When the transition state for the gas-phase ligand-exchange reaction RuCl4 + Si2H6 → RuHCl3 + SiH3SiH2Cl (on the singlet surface) is calculated with ωB97X-V, the d(Ru–Cl) of the breaking bond is 2.25 angstrom, the MBO of the breaking Ru–Cl bond is 0.82, the d(Si–H) of the breaking bond is 1.73 angstrom, the MBO of the breaking Si–H bond is 0.34, the distance between the Ru and H atoms of the bond being made is 1.65 angstrom and the MBO of the forming Ru–H bond is 0.52.